ordered Pb₂CdO₂Br₁.₅Cl₀.₅ [P1] was studied in B3PW91 (remark: doubtful: it includes the strain energy of another functional's geometry), where its energy of mixing from Pb2CdO2Cl2 and Pb2CdO2Br2 in the C2/m structure equals 0.784 meV/atom.